Simulation summary

orthorhombic TiGaO3 (Pca2_1) by r2SCAN+U → density 4.49 g/cm³, energy above competing phases 7 meV/atom
rhombohedral Cd5SeS4 (R3m) by r2SCAN+rVV10 → shear modulus 16 GPa, Young's modulus 43 GPa
CuVF4 (P1) by r2SCAN+U → formation energy -2.55 eV/atom
orthorhombic CuAg2F6 (Pnnn) by r2SCAN meta-GGA (remark: the magnetic order is undecided) → net magnetic moment 0.12 μB/atom
orthorhombic MnNBr (Pmmn) by r2SCAN+rVV10 fit to orders, Monte Carlo → ordering temperature by the fit to orders 200 K
monoclinic GeSi2O2 (C2) by r2SCAN meta-GGA → computed least direct gap 1.30 eV
monoclinic PtRb4C2I2 (C2/m) by HSE06 hybrid DFT → strongest infrared line in HSE06 553 cm⁻¹, strength of the strongest infrared line in HSE06 86 km/mol per formula unit, strength per volume of all the infrared lines in HSE06 1.27 km/mol per Å³, share of the strongest infrared line in the strength of all, in HSE06 18 %, highest vibration at Γ, without the longitudinal shift, in HSE06 1877 cm⁻¹
α-cristobalite SiO2 (P41212) by PBE0 → net magnetic moment 0.00 μB/atom
tetragonal BeTaB (I4_1md) by r2SCAN meta-GGA → formation energy -0.73 eV/atom
triclinic Zr2Cu2O5 (P-1) by r2SCAN meta-GGA → formation energy -2.60 eV/atom
orthorhombic CoNiTe3 (Cmc2_1) by r2SCAN+rVV10 → density 8.15 g/cm³, energy above competing phases 28 meV/atom, cohesive energy 3.67 eV/atom, states at Fermi level 0.41 per eV per atom
Mg6TcO8 (Fm-3m), transition: Néel by HSE06 fit to orders → mean-field Néel temperature by the fit to orders in HSE06 13 K, Curie-Weiss temperature by the fit to orders in HSE06 -39 K